First-principles data

Calculations on ReTeS in F-43m with r2SCAN+rVV10 yield a formation energy from the elements of -0.45 eV per atom.

With r²SCAN, we obtain for YSnSbO6 in P312 a formation energy from the elements of -2.35 eV per atom.

With PBEsol, we obtain for Pd2Pt3Ga in No. 193 a formation energy from the elements of -0.33 eV per atom.

Calculations on Zr3Sn8O22 in No. 4 with r²SCAN yield a formation energy from the elements of -2.34 eV per atom.